* tetragonal Co8Ir [I4/mmm]: r²SCAN largest atomic moment 2.01 μB, magnetisation 1.83 T, size of the spin polarisation at Fermi level 58 %, lead of parallel spins over the best other order 215 meV per magnetic atom
* monoclinic ZrVO4 [P2/c]: r2SCAN+U+rVV10 largest atomic moment 0.77 μB, magnetisation 0.00 T, lead of parallel spins over the best other order -1 meV per magnetic atom
* orthorhombic ScTi2Sn [Cmcm]: r2SCAN+rVV10 largest atomic moment 1.14 μB, magnetisation 0.00 T, size of the spin polarisation at Fermi level 0.00 %, lead of parallel spins over the best other order -40 meV per magnetic atom
* orthorhombic CuCrO4 [Cmcm]: PBEsol largest atomic moment 0.58 μB, magnetisation 0.17 T, size of the spin polarisation at Fermi level 91 %, lead of parallel spins over the best other order 12 meV per magnetic atom
* HfCr2 [Fd-3m]: r²SCAN largest atomic moment 2.10 μB, magnetisation 0.00 T, size of the spin polarisation at Fermi level 0.00 %, lead of parallel spins over the best other order -16 meV per magnetic atom
* Ba8Sr23IrO32 [Pmmm]: PBE0 (remark: the magnetic order is undecided) largest atomic moment 1.48 μB, magnetisation 0.03 T
* trigonal TaMn3 [P3m1]: r²SCAN largest atomic moment 3.74 μB, magnetisation 0.00 T, size of the spin polarisation at Fermi level 0.00 %
* Ba16Mn7GeO32 [C2/m]: r2SCAN+U (remark: the magnetic order is undecided) largest atomic moment 2.63 μB, magnetisation 0.04 T, lead of parallel spins over the best other order -23 meV per magnetic atom